Computed values

When a bilayer of α-In2Se3-type Al2Se3 (fourfold side down) midway between AbBcA BcCaB and AbBcA CaAbC stacking (stacking notation starts at the bottom, capitals mark anions) is calculated with r2SCAN+rVV10 (remark: not checked against measurements; rough, as the gap is nearly or fully closed), the energy relative to AbBcA BcCaB stacking is 14.95 meV per unit cell, the interlayer spacing between the facing atomic planes is 3.471 Å and the electrostatic potential step (vacuum above minus below) is -3818.3 mV.